Simulation summary

compound, method, separation work [J m-2], shortest nearest-neighbour distance across the interface [Å], work function of Pt minus that of Y2BiO2 [eV]
Y2BiO2(101) with a Pt(110) overlayer, r²SCAN+rVV10, 2.58, 2.17, 1.83